{"compound": "BrH3O", "space_group": "R3m", "system": "N substitutional on O, on 1 of 9 sublattice sites", "method": "CAM-B3LYP", "calculated energy gap between occupied and unoccupied states [eV]": 4.393, "total magnetization of the cell [μB]": 1}
{"compound": "AlAsIn2Sb2", "space_group": "P3m1", "system": "Si substitutional on Al (next to 4 Sb), 12.5% Si doping", "method": "r²SCAN", "calculated energy gap between occupied and unoccupied states [eV]": 0.000}
{"compound": "AlGa7Se5Te3", "space_group": "P3m1", "system": "Cl substitutional on Se (site 2 of 5), on 1 of 15 sublattice sites", "method": "HSE06+D3(BJ)", "calculated energy gap between occupied and unoccupied states [eV]": 0.000, "largest local spin magnetic moment μ_spin [μB]": 0.048}
{"compound": "GeO8Ti2Zr", "space_group": "Cmm2", "system": "neutral Ti-site vacancy (site 1 of 2), 48-atom supercell", "method": "HSE12s", "calculated energy gap between occupied and unoccupied states [eV]": 0.101, "total magnetization of the cell [μB]": 2, "largest local spin magnetic moment μ_spin [μB]": 0.808}
{"compound": "BC2F2LiO4", "space_group": "Cmcm", "system": "neutral O-site vacancy (site 1 of 2), 40-atom supercell", "method": "r²SCAN", "calculated energy gap between occupied and unoccupied states [eV]": 2.280}
{"compound": "Mg4Zn4S5Te3", "space_group": "P3m1", "system": "Bi substituting for Te (site 3 of 3), 1 in 9", "method": "GGA-PBEsol", "calculated energy gap between occupied and unoccupied states [eV]": 0.000}
{"compound": "FrYPo2", "space_group": "P63/mmc", "system": "I substituting for Po, 25% I", "method": "r²SCAN", "calculated energy gap between occupied and unoccupied states [eV]": 0.000}
{"compound": "Ge5SiSn2", "space_group": "Pmm2", "system": "neutral Ge-site vacancy (site 3 of 5), 32-atom supercell", "method": "HSE", "calculated energy gap between occupied and unoccupied states [eV]": 0.000}
{"compound": "O10Te2V2Zn", "space_group": "P-1", "system": "neutral O-site vacancy (site 1 of 5), 30-atom supercell", "method": "HSE", "calculated energy gap between occupied and unoccupied states [eV]": 2.123, "total magnetization of the cell [μB]": 2}
{"compound": "beta-BiNbO4", "system": "Ir substitutional on Nb (site 1 of 2), on 1 of 4 sublattice sites", "method": "r²SCAN", "calculated energy gap between occupied and unoccupied states [eV]": 0.436}
{"compound": "S2Se4Zr3", "space_group": "P3m1", "system": "N substitutional on Se (site 4 of 4), on 1 of 16 sublattice sites", "method": "LDA", "calculated energy gap between occupied and unoccupied states [eV]": 0.000}
{"compound": "Ag2CdGeTe4", "space_group": "I-4", "system": "neutral Cd on the Ge site, 32-atom supercell", "method": "HSE", "calculated energy gap between occupied and unoccupied states [eV]": 0.000}
{"compound": "Pb3Sn3S4Se2", "space_group": "P-1", "system": "Al substituting for Sn (next to 3 S and 3 Se), 1 in 9", "method": "HSE", "calculated energy gap between occupied and unoccupied states [eV]": 0.000}
{"compound": "Cs2Cu3F12Hf", "space_group": "R-3m", "method": "r2SCAN0", "remark": "not the ground state", "calculated energy gap between occupied and unoccupied states [eV]": 6.081, "largest local spin magnetic moment μ_spin [μB]": 0.870}
{"compound": "rhombohedral LaAlO3", "space_group": "R-3c", "system": "Er substituting for La, 1 in 8", "method": "HSE", "calculated energy gap between occupied and unoccupied states [eV]": 5.050, "total magnetization of the cell [μB]": 3, "largest local spin magnetic moment μ_spin [μB]": 2.973}
{"compound": "C6CuFeK2N6", "space_group": "P-1", "system": "neutral N-site vacancy (site 3 of 3), 32-atom supercell", "method": "HSE", "calculated energy gap between occupied and unoccupied states [eV]": 1.320, "total magnetization of the cell [μB]": 1, "largest local spin magnetic moment μ_spin [μB]": 0.780}
{"compound": "PbTe3Tl4", "space_group": "I4/mcm", "system": "Sb substitutional on Te (10-fold site), 8.33% Sb doping", "method": "TM", "calculated energy gap between occupied and unoccupied states [eV]": 0.000}
{"compound": "Sc6WSb2", "space_group": "P31m", "system": "neutral Sc vacancy (11-fold site), 27-atom cell", "method": "r2SCAN+D3(BJ)-ATM", "calculated energy gap between occupied and unoccupied states [eV]": 0.000}
{"compound": "Hf2S5Se3Zr2", "space_group": "P3m1", "system": "P substitutional on S (site 5 of 5), on 1 of 15 sublattice sites", "method": "HSE06+D3(BJ)", "calculated energy gap between occupied and unoccupied states [eV]": 0.000}
{"compound": "Al3GaSb4", "space_group": "Amm2", "system": "neutral Sb-site vacancy (next to 2 Al and 2 Ga), 32-atom supercell", "method": "TM", "calculated energy gap between occupied and unoccupied states [eV]": 0.000}
{"compound": "Ba3Nb2O9Sr", "space_group": "P-3m1", "system": "As substitutional on O (6-fold site), on 1 of 18 sublattice sites", "method": "optB88-vdW", "calculated energy gap between occupied and unoccupied states [eV]": 0.000}
{"compound": "O5Ta2", "space_group": "Pmmn", "system": "Ge substitutional on O (site 1 of 3), 2.5% Ge doping", "method": "DSH", "calculated energy gap between occupied and unoccupied states [eV]": 1.855}
{"compound": "TaNb5AsP5", "space_group": "P1", "system": "neutral P interstitial, 48-atom cell", "method": "vdW-DF3-opt2", "calculated energy gap between occupied and unoccupied states [eV]": 0.000}
{"compound": "NbTe4", "space_group": "C2/c", "system": "Ge substitutional on Nb, on 1 of 6 sublattice sites", "method": "WC", "calculated energy gap between occupied and unoccupied states [eV]": 0.000}
{"compound": "Ge2S9SeSn8", "space_group": "P1", "system": "neutral Se on the S site (site 2 of 9), 40-atom supercell", "method": "HSE", "remark": "doubtful: the k-points may have missed a band edge, or a crossing of bands", "calculated energy gap between occupied and unoccupied states [eV]": 0.191}
{"compound": "ScAuO3", "space_group": "Cmmm", "system": "neutral Au interstitial, 30-atom cell", "method": "vdW-DF2", "remark": "doubtful: the moment doesn't fit the electron count, so bands are partly filled on this k-mesh", "calculated energy gap between occupied and unoccupied states [eV]": 0.000}
{"compound": "Br2CoH4O2", "space_group": "C2/m", "method": "r²SCAN", "calculated energy gap between occupied and unoccupied states [eV]": 1.597}
{"compound": "Al4Ga2InN7", "space_group": "R3m", "system": "C substitutional on N (site 5 of 7), on 1 of 21 sublattice sites", "method": "HSE", "calculated energy gap between occupied and unoccupied states [eV]": 0.000, "largest local spin magnetic moment μ_spin [μB]": 0.300}
{"compound": "In6N2PAs3", "space_group": "P1", "system": "C substituting for As (site 2 of 3), 1 in 6", "method": "HSE", "calculated energy gap between occupied and unoccupied states [eV]": 0.000}
{"compound": "wolframite-type ScNbO4", "space_group": "P2/c", "system": "Mo substituting for Sc, 1 in 4", "method": "GGA-PBEsol", "calculated energy gap between occupied and unoccupied states [eV]": 0.534}
{"compound": "Si", "space_group": "Ia-3", "system": "Mg on a lattice site, on 1 of 64 sublattice sites", "method": "r2SCAN+rVV10+SOC", "calculated energy gap between occupied and unoccupied states [eV]": 0.000}
{"compound": "Al3As2Ga3Sb4", "space_group": "P3m1", "system": "Sn substitutional on Ga (site 2 of 3), on 1 of 12 sublattice sites", "method": "GGA-PBEsol", "calculated energy gap between occupied and unoccupied states [eV]": 0.000}